DFT results

RPBE run on interfacial diffusion of Sn along the N-terminated Cu(111)–TiN(111) coincidence boundary, matched at 4:3 surface cells, rotated by 30°, TiN strained by -2.4% and -2.4% (remark: the same calculation in r2SCAN missed its lab check; an idealized interface) finished: energy of the substitutional Sn above the most stable state of Sn there = 0.14 eV, energy of the pair of substitutional Sn and a vacancy on Cu sites above the most stable state of Sn there = 0.00 eV
GGA-PBEsol run on Sn diffusion along the (11-22)[1-100] symmetric tilt grain boundary in hcp Ru (remark: the same calculation in r2SCAN missed its lab check) finished: energy of the substitutional Sn above the most stable state of Sn there = 0.00 eV, energy of the pair of substitutional Sn and a vacancy on Ru sites above the most stable state of Sn there = 1.93 eV